DFT results

α-Al (100)/cation-ordered rock-salt Li3NbO4 (100) interface by r2SCAN+rVV10 with HSE06 band edges (remark: this method failed a lab check: a barrier's change between two metals on one substrate) => Schottky barrier Φn 1.07 eV, Schottky barrier Φp 4.41 eV
RuO2/CdS (0001) stack by r2SCAN with HSE06 band edges (remark: this method failed a lab check: a barrier's change between two contacts on one III–V crystal; this method failed a lab check: a barrier's change between two nitrides or other such compounds on Si or Ge) => Schottky barrier Φn 1.15 eV, Schottky barrier Φp 1.02 eV [observed: RuO2 on CdS: Schottky barrier for electrons = 0.5 eV]